r²SCAN+rVV10 run on Si0.5Ge0.5(100) with every Si–Ge dimer saturated by OH (on Si) and H (on Ge), adjacent dimers in a row oppositely oriented, I atom (in H2ISi; bonded to Si; accepting an H bond from O) of reacted SiH2I2 (split into H2ISi (on Ge) and I (on Si)), areal coverage of 0.82 per square nanometer (remark: one random arrangement of the alloy; other products may be lower) finished: bonded I–Si distance = 2.48 angstrom, d(H···A) of the H-bond accepted from O = 2.67 angstrom, height above the topmost non-hydrogen atom of the adsorbate-free surface = 2.0 angstrom
r²SCAN+rVV10 run on bare TiN (100) substrate, I atom (in H2ISi; bonded to Si, and to Ti of the surface) of the adsorbed product of the step SiH2I2 → SiH2I* + I*, areal coverage of 0.86 per square nanometer (remark: the program warned about the relaxation's electronic state; the product may have lower forms) finished: bonded I–Si distance = 2.62 angstrom, I–Ti(surf) bond length = 3.01 angstrom, height above the topmost non-hydrogen atom of the adsorbate-free surface = 2.9 angstrom